First-principles data

* Ti4RuAu (P4/mmm): MS-PBEl optical reflectance for 589 nm light 59.61 %, refractive index at a wavelength of 589 nm 3.844, k (589 nm) 3.822, refractive index at a wavelength of 193 nm 1.188, k (193 nm) 2.420
* Zr2NbB4 (Immm): DFT-r2SCAN optical reflectance for 589 nm light 52.48 %, refractive index at a wavelength of 589 nm 3.378, k (589 nm) 3.044, refractive index at a wavelength of 193 nm 2.143, k (193 nm) 2.050